DFT results

Formula, Symmetry, Method, Remark, Result
PtGeSe4, C2/m, HSE06+SOC, -, "S (undoped, 600 K) 231 μV/K; S (undoped, 900 K) 155 μV/K"
Si2TeSe3, Cm, r2SCAN+SOC, -, undoped Seebeck coefficient along the best-conducting direction at 900 K -665 μV/K; intrinsic thermopower along the second most conductive direction at 900 K -440 μV/K; undoped Seebeck coefficient along the third-best conducting direction at 900 K -56 μV/K
Sr3Al2Si2, Immm, r2SCAN+SOC, "The undoped crystal's own electrons and holes change the coefficient by 10 μV/K or more up to 10²¹ per cm³ at 300 K, up to 10²¹ at 600 K and up to 10²¹ at 900 K, and the second set's often at heavier doping and lower temperature too. Those values, of which some even have their sign reversed, hang on the overlap, and on giving electrons and holes the same relaxation time. r2SCAN can close a real gap. HSE06 gives these bands no gap", "c-axis Seebeck coefficient αc (undoped, T = 300 K) -11 μV/K; c-axis Seebeck coefficient αc (undoped, T = 600 K) -26 μV/K; c-axis Seebeck coefficient αc (undoped, T = 900 K) -43 μV/K"
InGeS3, No. 162, r2SCAN+SOC, -, "intrinsic Seebeck coefficient along the a axis at 900 K -655 μV/K; c-axis Seebeck coefficient αc (undoped, T = 900 K) -313 μV/K"
B2 ZrRu, Pm-3m, r2SCAN+SOC, "The undoped crystal's own electrons and holes change the coefficient by 10 μV/K or more up to 10²¹ per cm³ at 300 K, up to 10²¹ at 600 K and up to 10²¹ at 900 K, and the second set's often at heavier doping and lower temperature too. Those values hang on the overlap, and on giving electrons and holes the same relaxation time. HSE06 gives these bands no gap", "S (undoped, 300 K) 4 μV/K; S (undoped, 600 K) 7 μV/K; S (undoped, 900 K) 8 μV/K"
Ir3LuB2, No. 191, r2SCAN+SOC, "The undoped crystal's own electrons and holes change the coefficient by 10 μV/K or more up to 10²¹ per cm³ at 300 K, up to 10²¹ at 600 K and up to 10²¹ at 900 K, and the second set's often at heavier doping and lower temperature too. Those values, of which some even have their sign reversed, hang on the overlap, and on giving electrons and holes the same relaxation time. r2SCAN can close a real gap", "S (undoped, 300 K) -11 μV/K; S (undoped, 600 K) -21 μV/K; S (undoped, 900 K) -29 μV/K"
In7Te10, No. 155, DFT-HSE06, -, "intrinsic Seebeck coefficient along the a axis at 900 K -396 μV/K; c-axis Seebeck coefficient αc (undoped, T = 900 K) -640 μV/K"
ZnCdO2, No. 115, HSE06+SOC, -, "intrinsic Seebeck coefficient along the a axis at 900 K -613 μV/K; c-axis Seebeck coefficient αc (undoped, T = 900 K) -584 μV/K"